Simulation summary

## palladium ruthenium nickel germanide Pd2RuNiGe2 in P-6m2, no. 187
SevenNet-l3i5 (machine-learned potential) results
formation energy per atom: -0.25 eV per atom

## vanadium iridium carbide V2IrC2 in Cmcm, no. 63
PBE results
formation energy per atom: 0.05 eV per atom